{"formula": "C8H6AgN3", "sg": "P21/c", "xc": "r²SCAN+rVV10", "nearest neighbours (C–H) [Å]": 1.08, "nearest neighbours (C–N) [Å]": 1.34, "nearest neighbours (C–C) [Å]": 1.38, "nearest neighbours (Ag–N) [Å]": 2.14}
{"formula": "V5Fe4Co", "sg": "P4/mmm", "xc": "r²SCAN", "absorption of a small sphere in water (400 to 700 nm) [μm²/μm³]": 9.7, "absorption of a small sphere in water (700 to 1350 nm) [μm²/μm³]": 5.4}
{"formula": "KCuPdSe5", "sg": "P2_1/m", "xc": "r²SCAN", "distance to the next valence band [eV]": 0.00}
{"formula": "V5B2S", "sg": "I4/mcm", "xc": "r²SCAN", "states at the Fermi level per eV per atom of its element (V 3d)": 0.73, "states at the Fermi level per eV per atom of its element (B 2p)": 0.060, "states at the Fermi level per eV per atom of its element (S 3p)": 0.037}
{"formula": "Sc6AuGa3", "sg": "P2_1/m", "xc": "r²SCAN", "mean Bader charge (Sc) [e]": 1.37, "mean Bader charge (Au) [e]": -2.70, "mean Bader charge (Ga) [e]": -1.85}
{"formula": "SmCdGa", "sg": "P-62m", "xc": "r²SCAN", "interband ε2 (0.5 eV)": 27, "interband ε2 (0.75 eV)": 36, "interband ε2 (1 eV)": 38, "interband ε2 (1.25 eV)": 34, "interband ε2 (1.5 eV)": 31, "interband ε2 (2 eV)": 25}
{"formula": "RhTa3S6", "sg": "P6322", "xc": "r²SCAN", "interband ε2 (3 eV)": 11, "interband ε2 (5 eV)": 7.3}
{"formula": "CH5MnO4P", "sg": "Pnma", "xc": "r²SCAN+rVV10", "remark": "elastically unstable", "density [g/cm³]": 2.35}
{"formula": "CaAg4Al8", "sg": "I4/mmm", "xc": "r²SCAN", "field gradient Vzz (Ca) [×10²¹ V/m²]": 0.11, "field gradient's asymmetry (Ca)": 0.00, "quadrupole coupling size (Ca) [MHz]": 0.104, "highest NQR line (Ca) [MHz]": 0.022, "field gradient Vzz (Ag) [×10²¹ V/m²]": -1.44, "field gradient's asymmetry (Ag)": 0.80}
{"formula": "Ag2TeO4", "sg": "Pbam", "xc": "r²SCAN", "formation energy [eV per atom]": -0.64}
{"formula": "Mg6Rh5Sn", "sg": "Immm", "xc": "r²SCAN", "volume [Å³ per atom]": 15.6}
{"formula": "C12H36Br2P4Tc", "sg": "I-42m", "xc": "r²SCAN+rVV10", "energy above hull [meV/atom]": 39, "cohesive energy [eV/atom]": 3.89, "density [g/cm³]": 1.78}
{"formula": "BaGa2AlGe", "sg": "Imm2", "xc": "r²SCAN", "absorption of a small sphere in water (400 to 700 nm) [μm²/μm³]": 11, "absorption of a small sphere in water (700 to 1350 nm) [μm²/μm³]": 3.9}
{"formula": "Zr4InC3", "sg": "P6_3/mmc", "xc": "r²SCAN", "nearest neighbours (Zr–C) [Å]": 2.25, "nearest neighbours (Zr–In) [Å]": 3.18}
{"formula": "Y3FeGa3Sn2", "sg": "P-62m", "xc": "r²SCAN", "volume [Å³ per atom]": 21.7}
{"formula": "CsEu(SeO4)2", "sg": "R-3", "xc": "r²SCAN", "volume [Å³ per atom]": 18.6}